Computed values

* WMoSeS$_{2}$Te, atomically thin sheet, +1.6% uniaxial strain along the shortest lattice vector: HSE06@PBE computed min. direct gap 2.141 eV
* Cu2InGaO4 (C2/m), +2% uniaxial strain along [001]: r²SCAN computed min. direct gap 1.025 eV
* CsPbSnI$_{5}$ (Fmmm, orthorhombic): LDA computed min. direct gap 1.655 eV
* BaSnGe$_{3}$O$_{9}$ (P$\bar{6}$c2, hexagonal), biaxially strained by +1.2% in the (10$\bar{1}$0) plane: PBE+D3 computed min. direct gap 2.912 eV
* TiPtS$_{3}$Se, atomically thin sheet: HSE03 computed min. direct gap 1.677 eV
* hexagonal CrSi$_{2}$, uniaxial [0001] strain of +1.2%: rSCAN computed min. direct gap 0.782 eV [measured: unstrained CrSi2 (P6222): smallest direct gap = 0.67 eV (optical absorption)]
* CsCl-type CsAu (Pm$\bar{3}$m, cubic): r²SCAN computed min. direct gap 1.878 eV
* 8H-ZnS, biaxially strained by -1% in the (10$\bar{1}$0) plane: RPBE+D3 computed min. direct gap 2.238 eV [measured: unstrained ZnS (8H, P63mc): band gap = 3.83 eV]